Simulation summary

Formula & Space group & Method & Average volume per atom [Å³ per atom] \\
\hline
Sr2Mg3AsP7 & Cm & r²SCAN & 21.5 \\